Within PBEsol, substitutional cadmium on the bismuth site (site 2 of 2) in monoclinic VBi₂AsO₈ (space group C2) (1 in 4) (remark: doubtful: it includes the strain energy of another functional's geometry) is found to have a substitution energy of 1.97 eV.
Within PBE+D3(BJ), substitutional phosphorus on the oxygen site in cubic antiperovskite SnCa₃O (1 in 7) (remark: doubtful: it includes the strain energy of another functional's geometry) is found to have a substitution energy of 5.51 eV.
Within PBE+D3(BJ), substitutional tungsten on the niobium site in hexagonal SbNbS₄ (space group P6̄m2) (1 in 4) is found to have a substitution energy of 1.00 eV.
Within PBEsol, substitutional bismuth on the silicon site (next to 4 Si) in rhombohedral ordered Sn₀.₂₅Ge₀.₁₂₅Si₀.₆₂₅ (space group R3m) (1 in 20) is found to have a substitution energy of 0.95 eV.